First-principles data

r2SCAN predicts that IrV5Si2 [#115] has a D_calc of 8.146 g/cc, an average nearest-neighbor distance of 2.396 Å, a unit-cell edge length a of 4.640 Å, a lattice parameter c of 4.763 Å and a mean Ir-site bond distance (CN = 14) of 2.727 Å. r2SCAN predicts that Ni4PdSr [#187] has a D_calc of 7.794 g/cc, an average nearest-neighbor distance of 2.544 Å, a unit-cell edge length a of 5.130 Å, a lattice parameter c of 4.008 Å and a mean Pd-site bond distance (CN = 6) of 2.536 Å.